First-principles data

Crystal	Symmetry	Theory	Remark	E_mix (ref. CsNaSe and CsLiSe, both P4/nmm) [meV atom⁻¹]
Cs4NaLi3Se4	#121	HSE06	doubtful: it includes the strain energy of another functional's geometry	11.03